Formula & Symmetry & Case & Functional & Calculated band gap [eV] \\
\hline
Sr2Sn & Fm-3m & at 8 GPa & DFT-r2SCAN & 0.40 \\